{"compound": "monoclinic ZrO2", "space_group": "P21/c", "system": "Ir on Zr's site, charge -2, spin 1/2, about C1 symmetry, nucleus: Zr with 7 O at 2.05 to 2.22 Å, 3.58 Å from the atom with the most spin", "method": "hybrid DFT (HSE06)", "remark": "not checked against measurements; this charge is never the stable one", "quadrupole interaction constant eQV_zz/h for zirconium-91 [MHz]": -20.2, "asymmetry parameter η": 0.11}
{"compound": "H2* + F* → HF* + H* on Ir(211) (14.6 F/nm² precoverage)", "system": "in-plane cell area 1.09 nm²", "method": "r2SCAN+rVV10//rev-vdW-DF2", "remark": "the same calculation in rev-vdW-DF2 missed its lab check on clean surfaces' barriers; the layer rearranges into a higher form than its reference, and a lower one may exist; the layer has a lower arrangement that the search missed; a lower minimum lies just before the saddle; the top lies below the separated reactants or products", "ΔE‡ from the separately adsorbed reactants [eV]": -0.25}
{"compound": "bare surface of amorphous InGaZnO4", "system": "gain peak (mostly the umbrella of CH3 bonded to Al) in the infrared difference spectrum (after less before, reacting groups only, field normal to the surface, 20 cm-1 line width) of the step AlMe2* → AlMe* + Me* (earlier: AlMe3 monomer dissociates at its bond to Me), in-plane cell area of 1.2 nm²", "method": "r2SCAN+rVV10", "remark": "such values missed their lab check in r2SCAN+rVV10; one small patch, and a learned potential made the glass; the product may have lower forms", "harmonic frequency ω [cm^-1]": 1200}
{"compound": "fluorinated monoclinic HfO2(-111), with 18.3 F per nm²", "system": "surface Hf atom (bonded to 4 F and 4 O; 2.2 Å below the adsorbate-free surface's top heavy atom) beside intact adsorbed H2O, coverage 0.76 per nm²", "method": "PBEsol ΔSCF on r2SCAN+rVV10 geometries", "remark": "its lab check passed, but had no case like this; the surface is metastable, as it has a lower form; a bond of the surface opens; less sure for a transition metal in a compound", "Hf 4f7/2 core-level shift with respect to the substrate line [eV]": 1.08}
{"compound": "aqueous Si(OH)3-F + H2O reaction (Si-F cleavage)", "system": "neat H₂O, associative path, 4 added explicit H₂O", "method": "PBE0-D3(BJ)/SMD//B3LYP-D4", "remark": "this method missed its lab check", "G_rel of the reactant complex (RC) at 25 °C, with the infinitely separated reactants set to zero [kJ/mol]": 3.8, "free energy of the Si–O bond-forming transition state TS1 relative to the isolated reactants at 25 °C [kJ/mol]": 43.3, "Gibbs free energy of the first intermediate (adduct) relative to the separated reactants at 25 °C [kJ/mol]": 31.1, "relative Gibbs energy of the adduct INT2 (25 °C, separated reactants as zero) [kJ/mol]": 43.5, "relative Gibbs energy of TS3 (Si-F scission, 25 °C, separated reactants = 0) [kJ/mol]": 69.5, "Gibbs free energy of the product complex relative to the separated reactants at 25 °C [kJ/mol]": 22.1}
{"compound": "a single W adatom on Cu(100) with Cr in a quarter of its top layer", "method": "RPBE", "remark": "not checked against measurements; the adatom is metastable, as it's lower once it enters or rearranges the surface; functionals disagree on its spin; the added element's arrangement is assumed", "exchange-mechanism migration barrier of the adatom at the surface [eV]": 0.583}
{"compound": "a-InGaZnO (In:Ga:Zn = 2:1:1)", "system": "O atom (neighbours In at 2.10 Å (which has 6 O), In at 2.15 Å (5 O), In at 2.19 Å (4 O), In at 2.25 Å (5 O)), quenched, defect-free, sample ID 7, 1 eV broadening applied, energy calibrant: measured ZnO peak", "method": "r2SCAN with half a core hole", "remark": "not checked against measurements; a learned potential made the glass", "peak absorption cross section at the oxygen K edge (1st peak out of 3) [Mb]": 1.08, "maximum cross-section σ_max of O K-edge absorption peak 2 of 3 [Mb]": 0.97, "O K-edge absorption cross section at the 3rd of 3 peaks [Mb]": 0.45}
{"compound": "polar o-HfO2 co-doped on the cation sublattice with Al (6.25%) and W (3.12%)", "system": "cell and ions relaxed to zero stress, single Hf29Al2WO64 SQS cell", "method": "DFT (r2SCAN)", "remark": "not checked against measurements", "calculated E_gap (counting any defect levels) [eV]": 2.96}